| compound | system | functional | remark | lower bound on log10 of the TiN(100):SiO2 uptake-rate ratio at 250 °C | lower bound on log10 of the TiN(100):SiO2 uptake-rate ratio at 350 °C | upper limit of the base-10 logarithm of the uptake rate on TiN(100) relative to SiO2 at 250 °C | upper limit of the base-10 logarithm of the uptake rate on TiN(100) relative to SiO2 at 350 °C |
|---|---|---|---|---|---|---|---|
| bare TiN(100) versus amorphous SiO2 with 4.1 OH per nm² | initial uptake of tricarbonyl(trimethylenemethane)ruthenium after the inhibitor hexanethiol (100 Pa; a full layer wherever it stays), precursor at 10 Pa | transition-state theory on optB88-vdW//r²SCAN+rVV10 (no better than guessing on published processes) | r2SCAN+rVV10 missed its lab check on sticking probabilities; first steps on ideal surfaces, not a film's selectivity; one patch of a glass that a learned potential made; the limits are for a further step that takes 1 s or no time; the reference surface relaxed to a lower form; the slab has a lower form; this approach missed its lab check on selectivity; uptake on TiN(100) may be too low | -64.3 | -54.1 | -62.0 | -50.1 |